We ran HSE06 on r2SCAN geometries on a Ga atom (bonded to 4 O; 3.27 Å from the defect) at an O vacancy (charge 0; the missing O was bonded to 1 In and 2 Ga; nearest metals In at 1.6 Å, Ga at 1.6 Å, Ga at 2.5 Å, Ga at 3.3 Å and Ga at 3.6 Å) in low-density amorphous InGaZnO<sub>4</sub> (4.75 g/cm³) (remark: such values missed their lab check; a learned potential made the glass; includes a lasting rearrangement of the glass) and found that its ⁷¹Ga quadrupolar coupling constant C_Q is 10.1 MHz.